First-principles data

According to r²SCAN on r²SCAN+rVV10 geometries, a Ru atom (bonded to 10 C) of intact adsorbed (2,4-dimethylpentadienyl)(ethylcyclopentadienyl)ruthenium on Ru(0001)-(2×2) with 0.25 ML of O in hcp sites (coverage 0.99 per nm²) has a ground-state Bader charge of Ru of 0.69 e, a Bader charge of Ru with the core hole (hole charge included) of 0.38 e and an adsorbate Bader electron gain in the core-hole state (overstates charge transfer) of 0.76.